Computed values

HSE06 (with PBE's spin-orbit coupling added) gives KZnSb (space group P-6m2) (gap: HSE06, wavelength: 589, thickness: 500) a theoretical Eg^dir − Eg (with SOC) of 0.18 eV.